Calculated properties

amorphous SiO₂ surface bearing 4.1 OH groups per nm², reaction O-H* + O-GeH3* → (O)2GeH2* + H2 (later ligand exchange; following O-H* + Ge2H6 → O-GeH3* + GeH4; the grafted Ge is bonded to one O of the surface; GeH3 = germyl), surface cell area 1.45 nm²; transition-state theory on ωB97M-V//r²SCAN+rVV10 with a CCSD(T) cluster correction (remark: r2SCAN+rVV10 missed its lab check on barriers; may be largely strain; one patch of a glass that a learned potential made); log10 of the rate constant of crossing the barrier in s⁻¹ (100 °C): -17.9; log10 of the rate constant of crossing the barrier in s⁻¹ (200 °C): -11.7; log10 of the rate constant of crossing the barrier in s⁻¹ (300 °C): -7.6; log10 of the rate constant of crossing the barrier in s⁻¹ (400 °C): -4.8